Simulation summary

crystal & symmetry & case & theory & first-shell W bond distance (max.) [Å] & strain along the (001) plane normal [%] \\
\hline
TaW3Mo4Ru4Pt4 & Immm & -4.5% biaxial strain in the (001) plane & r²SCAN & 2.788 & 4.317 \\